{"formula": "Ag2V3S6Te", "sg": "#189", "case": "(10-10) face, 14.1 Å thick film", "xc": "DFT (LDA)", "remark": "doubtful: it includes the strain energy of another functional's geometry", "surface energy [J/m2]": 1.25}
{"formula": "La3Cu4P4O2", "sg": "I4/mmm", "case": "(101) surface, 3.9 Å film", "xc": "r2SCAN+rVV10", "remark": "doubtful: it includes the strain energy of another functional's geometry", "surface energy [J/m2]": 1.18}